Computed values

- ordered Zr0.5Ti1.5N [Amm2], neutral Ti vacancy (site 2 of 2), 24-atom cell, from the pure elements: MACE-MPA-0 (machine-learned potential) E_form 3.70 eV
- Ge3HfLa2Rh4 [P-4m2], neutral Rh vacancy (site 1 of 3), 30-atom cell, from the pure elements: HSE06 (remark: doubtful: it includes the strain energy of another functional's geometry) E_form 2.56 eV
- AgBiTe2 [R-3m], neutral Ag vacancy, 28-atom cell, from the pure elements: HSE06 (remark: doubtful: it includes the strain energy of another functional's geometry) E_form 0.42 eV
- Ge5Si [P21], neutral Ge vacancy (site 4 of 5), 24-atom cell, Si-rich: SOGGA11 (remark: doubtful: it includes the strain energy of another functional's geometry) E_form 2.29 eV
- Cr5V [Cmmm], neutral Cr vacancy (next to 4 Cr and 4 V), 24-atom cell, V-rich: PBEsol E_form 3.04 eV
- F6PbRe [R-3], neutral interstitial Re, 32-atom cell, from the pure elements: r2SCAN (remark: doubtful) E_form 3.78 eV
- Ge5S2Se2Te [R3m], neutral S vacancy (site 1 of 2), 40-atom cell, from the pure elements: r2SCAN E_form 2.53 eV
- Ge6Lu4Ru7 [Im-3m], neutral Ru antisite on the Lu site, 34-atom cell, from the pure elements: optB88-vdW (remark: doubtful: it includes the strain energy of another functional's geometry) E_form 2.81 eV